We ran r2SCAN+rVV10 with PBEsol's Born charges and ε∞ on rutile-structured TiO2 with 2 aluminum substituted for titanium and 1 missing oxygen atom per 8 formula units (most stable of the arrangements considered, (100) epilayer, -1% equibiaxial strain, symmetry P1, directions of the ideal rutile lattice, one domain at 0 K, strain held constant) (remark: this method missed its lab check; r2SCAN+rVV10 missed a lab check of how strain shifts anatase's soft mode; undoped rutile TiO2 comes out much too soft) and found that its polarization induced by 1 MV/cm (normal to the film, in the softer sense) is 2.71 μC/cm² and its energy density stored at 1 MV/cm (normal to the film, in the softer sense) is 1.38 J/cm³.
When perovskite SrTiO3 with 1 Ti replaced by Zr in a supercell of 4 formula units ((111) film at +2% biaxial strain, space group P1, pseudocubic axes a ≤ b ≤ c, single domain at 0 K and fixed strain) is calculated with GGA-PBEsol (remark: the same calculation in r2SCAN+rVV10 missed its lab check; for one orientation of the dopants; the cell is polar, so this may be a frozen ferroelectric's response; r2SCAN+rVV10 missed a lab check of how strain shifts anatase's soft mode; omits the quantum motion that keeps real SrTiO3 non-polar), the polarization induced by 1 MV/cm (normal to the film, in the softer sense) is 7.85 μC/cm² and the energy density stored at 1 MV/cm (normal to the film, in the softer sense) is 4.01 J/cm³.
When rutile-structured TiO2 with 2 aluminum substituted for titanium and 1 missing oxygen atom per 8 formula units ((101) film with in-plane lattice fixed to RuO2, most favorable arrangement found, P1 symmetry, in the ideal rutile frame, one domain, fixed-cell response at 0 K) is calculated with GGA-PBEsol (remark: the same calculation in r2SCAN+rVV10 missed its lab check; r2SCAN+rVV10 missed a lab check of how strain shifts anatase's soft mode; undoped rutile TiO2 comes out much too soft), the polarization induced by 1 MV/cm (normal to the film, in the softer sense) is 5.99 μC/cm² and the energy density stored at 1 MV/cm (normal to the film, in the softer sense) is 2.99 J/cm³.
We ran r2SCAN+rVV10 with PBEsol's Born charges and ε∞ on a rutile cell of 8 TiO2 formula units in which 1 Al and 1 Ta occupy Ti sites (lowest in energy of the configurations sampled, (110) film fully strained on IrO2, Cm structure, undistorted rutile axes a ≤ b, monodomain at 0 K with strain held fixed) (remark: this method missed its lab check; for one orientation of the dopants; seems to include a switch that may be irreversible; the cell is polar, so this may be a frozen ferroelectric's response; r2SCAN+rVV10 missed a lab check of how strain shifts anatase's soft mode; undoped rutile TiO2 comes out much too soft) and found that its polarization induced by 1 MV/cm (normal to the film, in the softer sense) is 25.22 μC/cm² and its energy density stored at 1 MV/cm (normal to the film, in the softer sense) is 6.06 J/cm³.
We ran DFT-LDA on perovskite-type SrTiO3 ((110) film at +0.5% biaxial strain, space group Cc, pseudocubic axes a ≤ b, single domain at 0 K and fixed strain) (remark: the same calculation in r2SCAN+rVV10 missed its lab check; functionals disagree on how polar it is; seems to include a switch that may be irreversible; the cell is polar, so this may be a frozen ferroelectric's response; its symmetry isn't settled; r2SCAN+rVV10 missed a lab check of how strain shifts anatase's soft mode; omits the quantum motion that keeps real SrTiO3 non-polar) and found that its polarization induced by 1 MV/cm (normal to the film, in the softer sense) is 23.87 μC/cm² and its energy density stored at 1 MV/cm (normal to the film, in the softer sense) is 5.89 J/cm³.